Simulation summary

With HSE06, we obtain for ScAgCd2 (Fm-3m) a density of states within about 0.2 eV of the Fermi level of 0.397 states/eV per atom and a mean Fermi velocity of 6.701 10⁵ m/s.
Calculations on ScNiC2 (P4/nmm) with r²SCAN yield a density of states within about 0.2 eV of the Fermi level of 0.393 states/eV per atom.
Calculations on Pd2B (Pnnm) (-1.2% biaxial strain in the (100) plane) with r²SCAN yield a density of states within about 0.2 eV of the Fermi level of 0.256 states/eV per atom, an energy relative to the unstrained cell of 1.893 meV/atom and a mean in-plane stress, positive in tension of -2.044 GPa.
Calculations on Sn7Ge (Cm) with r2SCAN+SOC yield a density of states within about 0.2 eV of the Fermi level of 0.051 states/eV per atom.
Calculations on C54 TiGe2 (Fddd) with optB88-vdW yield a density of states within about 0.2 eV of the Fermi level of 0.385 states/eV per atom.
Calculations on ZrMoNi2Ge4 (P4mm) with PBEsol yield a density of states within about 0.2 eV of the Fermi level of 0.678 states/eV per atom, a spin polarisation near the Fermi level of -7.55 % and a largest spin moment on one atom of 0.101 μB.
Calculations on Au5Tl (Cmmm) with HISS yield a density of states within about 0.2 eV of the Fermi level of 0.234 states/eV per atom.
With PBEsol, we obtain for HfNbBN (R3m) a density of states within about 0.2 eV of the Fermi level of 0.369 states/eV per atom, a mean Fermi velocity of 5.474 10⁵ m/s, a shear modulus (Hill average) of 158.2 GPa, a Young's modulus (Hill average) of 393.4 GPa, an elastic constant C11 of 452.9 GPa and an elastic constant C12 of 151.5 GPa.